Simulation summary

monoclinic HfO2, Ti–F defect pair (Ti_Hf–F_O), charge -1, spin 1, on the O site with 3 Hf at a mean 2.08 Å, about C1 symmetry, nucleus: O with 3 Hf at 2.09 to 2.21 Å and 1 Ti at 2.24 Å, 2.24 Å from the atom with the most spin / DD-PBE0 on HSE06 geometries / ¹⁷O A_iso 1.13 MHz / ¹⁷O dipolar hyperfine coupling T (A∥ = a_iso + 2T) -1.29 MHz / quadrupolar coupling constant χ of oxygen-17 0.31 MHz / Voronoi spin population of the atom 0.041 electrons
alpha-quartz SiO2, Zr–S defect pair (Zr_Si–S_O), charge +1, spin 1/2, about C1 symmetry, nucleus: O with 2 Si at 1.61 to 1.62 Å, 3.24 Å from the atom with the most spin / PBEsol on HSE06 geometries / ¹⁷O A_iso -7.82 MHz / ¹⁷O dipolar hyperfine coupling T (A∥ = a_iso + 2T) -2.99 MHz / quadrupolar coupling constant χ of oxygen-17 -5.06 MHz / Voronoi spin population of the atom 0.023 electrons
monoclinic Ga2O3, O–Hf defect pair (O_i–Hf_Ga), charge 0, spin 1/2, on the Ga site with 6 O at a mean 2.00 Å, about C1 symmetry, nucleus: O with 1 Ga at 2.00 Å, 2 O at 2.05 to 2.20 Å and 1 Hf at 2.08 Å, part of the defect and with the most spin / DD-PBE0 on HSE06 geometries (remark: this charge is never the stable one) / ¹⁷O A_iso -36.7 MHz / ¹⁷O dipolar hyperfine coupling T (A∥ = a_iso + 2T) -109 MHz / quadrupolar coupling constant χ of oxygen-17 -8.99 MHz / Voronoi spin population of the atom 0.640 electrons
HfZrO4 (space group Pc), Mg on Hf's site next to Ti on Hf's site, polar orthorhombic phase, Hf and Zr in alternate (001) planes, charge -1, spin 1/2, about C1 symmetry, nucleus: O with 2 Hf at 2.02 to 2.21 Å and 1 Zr at 2.16 Å, 2.64 Å from the atom with the most spin / hybrid DFT (HSE06) (remark: this charge is never the stable one) / ¹⁷O A_iso -11.2 MHz / ¹⁷O dipolar hyperfine coupling T (A∥ = a_iso + 2T) -10.2 MHz / quadrupolar coupling constant χ of oxygen-17 1.79 MHz / EFG asymmetry parameter η 0.64 / Voronoi spin population of the atom 0.057 electrons / net s-electron spin within the atom's projector augmented-wave sphere 0.002 electrons
rutile TiO2 (space group P42/mnm), Ir on Ti's site, charge +2, spin 3/2, about D2h symmetry, nucleus: O with 1 Ir at 1.94 Å and 2 Ti at 2.01 to 2.02 Å, 1.94 Å from the atom with the most spin, mean of 2 alike / DD-PBE0 on HSE06 geometries / ¹⁷O A_iso -0.85 MHz / ¹⁷O dipolar hyperfine coupling T (A∥ = a_iso + 2T) -3.23 MHz / quadrupolar coupling constant χ of oxygen-17 -5.49 MHz / Voronoi spin population of the atom 0.104 electrons
α-Al2O3 (space group No. 167), substitutional Os on the Al site (Os_Al), charge +2, spin 3/2, about C3 symmetry, nucleus: O with 3 Al at 1.90 to 2.07 Å and 1 Os at 1.91 Å, 1.91 Å from the atom with the most spin, mean of 3 alike / hybrid DFT (HSE06) / ¹⁷O A_iso -4.35 MHz / ¹⁷O dipolar hyperfine coupling T (A∥ = a_iso + 2T) 5.11 MHz / quadrupolar coupling constant χ of oxygen-17 -3.67 MHz / EFG asymmetry parameter η 0.64 / Voronoi spin population of the atom 0.176 electrons / net s-electron spin within the atom's projector augmented-wave sphere 0.002 electrons
C-type Y2O3, N–Ca defect pair (N_O–Ca_Y), charge +2, spin 1, on the Y site with 6 O at a mean 2.28 Å, about C1 symmetry, nucleus: O with 1 N at 1.26 Å, 1 Ca at 2.39 Å and 2 Y at 2.62 to 2.63 Å, 1.26 Å from the atom with the most spin / hybrid DFT (HSE06) / ¹⁷O A_iso -24.2 MHz / ¹⁷O dipolar hyperfine coupling T (A∥ = a_iso + 2T) 24.5 MHz / quadrupolar coupling constant χ of oxygen-17 -7.93 MHz / EFG asymmetry parameter η 0.07 / Voronoi spin population of the atom 0.539 electrons / net s-electron spin within the atom's projector augmented-wave sphere 0.008 electrons
orthorhombic Si2N2O (space group No. 36), P–C defect pair (P_Si–C_N), charge +1, spin 1/2, about C1 symmetry, nucleus: O with 2 Si at 1.61 to 1.63 Å, 2.79 Å from the atom with the most spin / PBEsol on HSE06 geometries / ¹⁷O A_iso 0.58 MHz / ¹⁷O dipolar hyperfine coupling T (A∥ = a_iso + 2T) -3.40 MHz / quadrupolar coupling constant χ of oxygen-17 -4.85 MHz / Voronoi spin population of the atom 0.019 electrons
m-ZrO2, substitutional Os on the Zr site (Os_Zr), charge +3, spin 1/2, about C1 symmetry, nucleus: O with 1 Os at 1.82 Å and 2 Zr at 2.30 to 2.32 Å, 1.82 Å from the atom with the most spin / DD-PBE0 on HSE06 geometries / ¹⁷O A_iso -0.35 MHz / ¹⁷O dipolar hyperfine coupling T (A∥ = a_iso + 2T) -13.8 MHz / quadrupolar coupling constant χ of oxygen-17 6.30 MHz / Voronoi spin population of the atom 0.038 electrons
rutile GeO2, Si–Al defect pair (Si_Ge–Al_Ge), charge 0, spin 1/2, about Cs symmetry, nucleus: O with 3 Ge at 1.89 to 1.90 Å, 2.7 Å from the atom with the most spin, mean of 2 alike / DD-PBE0 on HSE06 geometries / ¹⁷O A_iso -2.08 MHz / ¹⁷O dipolar hyperfine coupling T (A∥ = a_iso + 2T) -3.89 MHz / quadrupolar coupling constant χ of oxygen-17 7.74 MHz / Voronoi spin population of the atom 0.018 electrons
cubic MgO (magnesium oxide) (space group No. 225), Sc–Ga defect pair (Sc_Mg–Ga_Mg), charge -1, spin 1/2, about C2v symmetry, nucleus: O with 4 Mg at 1.89 to 2.14 Å and 1 Sc at 2.15 Å, 2.15 Å from the atom with the most spin, mean of 2 alike / hybrid DFT (HSE06) / ¹⁷O A_iso -2.84 MHz / ¹⁷O dipolar hyperfine coupling T (A∥ = a_iso + 2T) -3.16 MHz / quadrupolar coupling constant χ of oxygen-17 1.98 MHz / EFG asymmetry parameter η 0.54 / Voronoi spin population of the atom 0.032 electrons / p-orbital spin population in the atom's PAW sphere 0.014 electrons
A-La2O3, substitutional Zn on the La site (Zn_La), charge -2, spin 1/2, about Cs symmetry, nucleus: O with 4 La at 2.35 to 2.41 Å, 3.75 Å from the atom with the most spin / PBEsol on HSE06 geometries (remark: this charge is never the stable one) / ¹⁷O A_iso -4.78 MHz / ¹⁷O dipolar hyperfine coupling T (A∥ = a_iso + 2T) -2.80 MHz / quadrupolar coupling constant χ of oxygen-17 -0.21 MHz / Voronoi spin population of the atom 0.045 electrons